DFT results

compound  space group  method  B_0 [GPa]
La5Ag3  I4/mcm  r²SCAN  43